* rhombohedral Ba2STe (R-3m), -0.75% equibiaxial strain in (0001): PBEsol+D3 volume 36 Å³/atom
* rhombohedral BN: rev-vdW-DF2 lattice constant a 2.512 Å, lattice constant c 9.735 Å, density 2.324 g/cm³, mean distance to the nearest neighbour 1.450 Å; vs expt.: a = 2.504, c = 10.01 Å (rhombohedral, hexagonal axes), density 2.25 g/cm³ (rhombohedral)
* monoclinic HfTi2TaO8 (Pm): MACE-MPA-0 (machine-learned potential) volume 12 Å³/atom
* BP, 2D sheet: PBEsol (remark: without LO-TO splitting) highest zone-center phonon frequency 971 cm-1